Computed values

At the HSE06 level, RbZnScBr6 [P312] shows a mean atomic volume of 35 Å³/atom.
According to GFN1-xTB (tight binding), TiSi3C4 [R3m] has a conduction-band effective mass of 2.20 m_e.